First-principles data

[MACE-MPA-0 (machine-learned potential)] Ba2Mn2O8Sr (space group R-3m), biaxially strained by +0.75% in the (0001) plane: elastic strain energy = 0.612 meV per atom, average in-plane stress (σ_xx + σ_yy)/2 (tensile > 0) = 0.826 GPa
[rVV10] Br6Ca2Pb (space group C2/m), biaxially strained by -1.2% in the (001) plane: elastic strain energy = 0.985 meV per atom, average in-plane stress (σ_xx + σ_yy)/2 (tensile > 0) = -0.392 GPa
[CHGNet 0.3.0+D3(BJ) (machine-learned potential)] 3R-MoS2 (space group R3m), -2.4% (0001) biaxial strain, out-of-plane dimension fixed: elastic strain energy = 17.41 meV per atom, average in-plane stress (σ_xx + σ_yy)/2 (tensile > 0) = -6.907 GPa
[PET-OMat-S (machine-learned potential)] Cd3HgS2Se2 (space group R3m), +2.25% [0001]/[11-20] shear strain: elastic strain energy = 0.570 meV per atom, tangential stress = 0.299 GPa